First-principles data

| formula | space group | theory | shear modulus [GPa] | modulus of elasticity [GPa] |
|---|---|---|---|---|
| CuBe3AlO5 | P63mc | DFT (PBEsol) | 117 | 295 |